DFT results

Compound & Symmetry & Case & Functional & Remark & Result \\
\hline
bare W(110) & - & HfCl4 adsorbed on a full inhibitor layer of butanoic acid (bound by nPrCOOH → C4H7O* + O* + ½ H2; 4.0 per nm²), less one molecule per cell,, 1.48 nm² cell & transition-state theory on optB88-vdW//r2SCAN+rVV10 & not checked against measurements; with estimated vibrations & activation energy of non-dissociative desorption at 250 °C (Arrhenius) 1.91 eV; base-10 logarithm of the rate constant for desorption of the intact molecule in s⁻¹ at 150 °C -4.4; base-10 logarithm of the rate constant for desorption of the intact molecule in s⁻¹ at 250 °C -0.1; base-10 logarithm of the rate constant for desorption of the intact molecule in s⁻¹ at 350 °C 2.9 \\
an isolated pair of neutral Pd and Te atoms & - & lowest electronic state found, relative to the separate atoms & scalar-relativistic CCSD(T) & not checked against measurements & pair potential V(r) at r = 1 Å 270.1 eV; pair potential V(r) at r = 1.1 Å 174.2 eV; pair potential V(r) at r = 1.2 Å 110.9 eV; pair potential V(r) at r = 1.3 Å 70.36 eV; pair potential V(r) at r = 1.4 Å 43.96 eV; pair potential V(r) at r = 1.5 Å 26.90 eV \\
silicon & Fd$\bar{3}$m, no. 227 & vacant Si site at the Shockley partial with a 90° angle between line and Burgers vector, Burgers vector 1/6⟨112⟩, line along ⟨110⟩, glide plane (111), core structure: glide set, with the double-period reconstruction, one defect per 15.4 Å of line & DFT (r2SCAN) & - & distance from the dislocation core center to the most stable site, q = 0 0.8 Å; percentage excess in Voronoi volume, in the pristine core, at its preferred site in charge state 0 0.0 % \\
low-density amorphous InGaZnO$_4$ (5.24 g/cm³) & - & O vacancy holding one H (charge 0; as H on metal; the missing O was bonded to 1 In, 1 Ga and 1 Zn; nearest metals Zn at 1.9 Å, In at 2.3 Å, Ga at 3.2 Å, In at 3.7 Å and In at 3.8 Å) & LAK on r2SCAN geometries & not checked against measurements; a learned potential made the glass; it may ionize in a larger cell; this form is never the stable one in HSE06 & root-mean-square width of the entire electron spin resonance spectrum arising from indium, gallium and hydrogen hyperfine interactions 319.9 mT; standard deviation of the full EPR spectrum due to In, Ga and H hyperfine splittings excluding the largest-contributing nucleus 90.5 mT; spin participation number divided by the number of atoms in the cell (N ≈ 170) 0.115 \\
Ir(PF$_3$) → Ir + PF$_3$ (gas phase) & - & - & PBE0-D3(BJ)//ωB97X-D3(BJ) & not checked against measurements; includes a large, rough spin-orbit shift & BDE(0 K) 2.57 eV \\
B-doped 4H-SiC (P6₃mc, 1.56% of C sites substituted, 7.6×10²⁰ cm⁻³) & - & periodic neutral impurity centers of 3m symmetry, pseudo-cubic site with a first shell of 4 Si, pristine r2SCAN lattice vectors, non-SOC calculation & HSE06 on r2SCAN geometries & not checked against measurements; another form is close in energy, and other methods may prefer it; its carriers are neither clearly free nor bound; the valence band edge is ill-defined & doping-induced valence-band-edge shift ΔE$_v$ for the lowest split component (minority spin) -0.172 eV; share of the valence-band-edge spectral weight in its lowest-energy split component (minority spin) 53 %; ΔE on doping, 2nd-lowest split VBM level (minority spin) 0.475 eV; spectral weight of the second-lowest VBM-derived level (minority spin) 45 % \\
gaseous NiHF⁻ & - & doublet, anion of: fluorohydridonickel & ωB97X-D3(BJ) & - & energy of zero-point vibrations 0.154 eV \\
the gas-phase protolysis ZrF4 + HI → ZrF3I + HF & - & - & transition-state theory with Eckart tunneling on ωB97M-V//ωB97X-D3(BJ) & this method missed its lab check on rates & log10(k$_∞$/cm³ molecule⁻¹ s⁻¹) at 100 °C -17.8; log10(k$_∞$/cm³ molecule⁻¹ s⁻¹) at 200 °C -16.7; log10(k$_∞$/cm³ molecule⁻¹ s⁻¹) at 300 °C -15.9; log10(k$_∞$/cm³ molecule⁻¹ s⁻¹) at 400 °C -15.4 \\